DFT results

Compound	System	Functional	Wiberg bond index (WBI) for the In-As bond to the departing group	IAO charge on the central In atom [e]	IAO partial charge of the leaving arsenic atom [e]
TS1 of the acid hydrolysis, with H₃O⁺ in aqueous solution, of the In-As bond linking In(OH)₂(H₂O) and AsH₂ in an InAs cluster model	2 further explicit waters, etchant at 1 mol/L, hydrolysis; at this point: 3 H transfers	ωB97M-V/SMD//B3LYP-D4	0.80	1.44	0.11